Calculated properties

DFT-r2SCAN gives a Si substitutional on Hf next to a Mg substitutional on Hf in monoclinic HfO2 (space group P2_1/c) (net charge -2 e) (remark: such values missed their lab check, which had only other elements) an initial-state Hf 4f binding-energy shift from the perfect crystal (one atom 3.1 Å from the defect's centre) of -0.27 eV and an initial-state Hf 4f binding-energy shift from the perfect crystal (one atom 3.9 Å from the defect's centre) of -0.59 eV.